DFT results

compound; symmetry; theory; result
rhombohedral Rh2PdSn4; R-3m, rhombohedral; r²SCAN; "bandwidth of hyperbolic dispersion 0.00 eV; ⟨ε_2^inter⟩ (800–2500 nm) 29"
tetragonal Pd2PtAl; I4/mcm, tetragonal; r²SCAN; ΔE_f -0.68 eV/atom
monoclinic C6H7NO2S; Pc, monoclinic; r2SCAN+rVV10; energy separation between the two highest valence bands 0.00 eV
orthorhombic TaV5S2; Immm, orthorhombic; r²SCAN; "second-order elastic constant C44 87.3 GPa; second-order elastic constant C55 67.6 GPa; second-order elastic constant C66 104 GPa"